When ScPdAg (I4mm, #107) (constrained to the ScAuAg lattice) is calculated with HISS, the density of states within about 0.2 eV of the Fermi level is 0.486 states/eV per atom and the mean Fermi velocity is 5.482 10⁵ m/s.
When GaInNAs (Pmn21) (-3% biaxial strain in the (001) plane, other dimensions held) is calculated with optB88-vdW, the density of states within about 0.2 eV of the Fermi level is 0.029 states/eV per atom, the energy relative to the unstrained cell is 22.42 meV/atom and the mean in-plane stress, positive in tension is -6.511 GPa.
We ran vdW-DF-cx on TiIrHgAl (F-43m) and found that its density of states within about 0.2 eV of the Fermi level is 0.493 states/eV per atom and its mean Fermi velocity is 2.497 10⁵ m/s.
When Ti<sub>3</sub>NbAl<sub>2</sub>C<sub>2</sub> (P3m1, #156) is calculated with HSE06, the density of states within about 0.2 eV of the Fermi level is 0.229 states/eV per atom.
We ran r2SCAN on Cu<sub>2</sub>In (Cmcm, #63) (at a pressure of 8 GPa) and found that its density of states within about 0.2 eV of the Fermi level is 0.255 states/eV per atom.
We ran PBEsol on YPd (Cmcm, #63) (constrained to the YNi lattice) and found that its density of states within about 0.2 eV of the Fermi level is 0.663 states/eV per atom and its mean Fermi velocity is 4.652 10⁵ m/s.
When Au4SrAs2 (R-3m) is calculated with PBEsol+D3(BJ), the density of states within about 0.2 eV of the Fermi level is 0.225 states/eV per atom.
When LaPd<sub>4</sub>Zn (Cmmm, #65) ((100) in-plane biaxial strain of -1.5%) is calculated with AM05, the density of states within about 0.2 eV of the Fermi level is 0.372 states/eV per atom.
We ran LDA on Zr<sub>4</sub>N<sub>3</sub> (I4/mmm, #139) and found that its density of states within about 0.2 eV of the Fermi level is 0.506 states/eV per atom.
We ran MS1 on GaAl<sub>3</sub>N<sub>2</sub>As<sub>2</sub> (P3m1, #156) and found that its density of states within about 0.2 eV of the Fermi level is 0.072 states/eV per atom.
When MgLu<sub>3</sub>O (Pm-3m, #221) is calculated with HSE06 (remark: doubtful), the density of states within about 0.2 eV of the Fermi level is 0.391 states/eV per atom.
We ran MS-PBEl on Nb2Pd (P4/nmm) and found that its density of states within about 0.2 eV of the Fermi level is 0.804 states/eV per atom.
We ran rMS-RPBEl on CoPdNi<sub>2</sub> (R3m, #160) ((0001) in-plane biaxial strain of +1.2%) and found that its density of states within about 0.2 eV of the Fermi level is 1.125 states/eV per atom, its mean Fermi velocity is 3.064 10⁵ m/s, its spin polarisation near the Fermi level is -68.88 % and its largest spin moment on one atom is 1.965 μB.
When Sn7C (Cm) is calculated with PBEsol, the density of states within about 0.2 eV of the Fermi level is 0.259 states/eV per atom.
We ran r2SCAN on cubic Mn<sub>2</sub>RuSn (F-43m, #216) and found that its density of states within about 0.2 eV of the Fermi level is 0.304 states/eV per atom, its mean Fermi velocity is 5.086 10⁵ m/s, its spin polarisation near the Fermi level is 75.63 % and its largest spin moment on one atom is 4.005 μB.
When ScZr2Si (I-4m2) (on the lattice of ScZr2Al) is calculated with PBEsol, the density of states within about 0.2 eV of the Fermi level is 1.084 states/eV per atom, the mean Fermi velocity is 2.651 10⁵ m/s, the Drude plasma energy (mean over directions) is 3.351 eV, the Drude plasma energy (in the basal plane) is 3.636 eV, the Drude plasma energy (along c) is 2.689 eV and the resistivity times mean free path, ρλ (mean over directions) is 13.22 10⁻¹⁶ Ω m².